| crystal | space group | case | method | remark | substitution energy E_sub [eV] |
|---|---|---|---|---|---|
| Ti2AlC MAX phase | P63/mmc | Mg substituting for Ti, 1 in 16 | GGA-PBEsol | - | 2.62 |
| MnFeSn4 | I422 | Cd substituting for Mn, 1 in 4 | GGA-PBEsol | - | 1.07 |
| 2H-NbS2 | P63/mmc | Se substituting for S, 1 in 16 | MS-B86bl | doubtful: it includes the strain energy of another functional's geometry | 0.16 |
| ZnCd2MgTe4 | R3m | substitutional Sb impurity at the Te site (next to 1 Cd and 3 Zn), sublattice concentration 1/16 | r2SCAN+rVV10 | - | 1.71 |
| Sr3Li4Ge2N6 | C2/m | substitutional C impurity at the N site (5-fold site), sublattice concentration 1/18 | HSE06 hybrid DFT | - | 3.03 |
| Al3Au2IrZrHf2 | Amm2 | substitutional Na impurity at the Zr site, sublattice concentration 1/4 | r2SCAN meta-GGA | - | 2.23 |
| ZnCd3SeTe3 | Pmm2 | substitutional Sb impurity at the Cd site (next to 1 Se and 3 Te), sublattice concentration 1/12 | DFT-LDA | doubtful: it includes the strain energy of another functional's geometry | 2.19 |
| VTaHfSi6 | P2 | substitutional Nb impurity at the Ta site, sublattice concentration 1/4 | r2SCAN+SOC | - | -0.21 |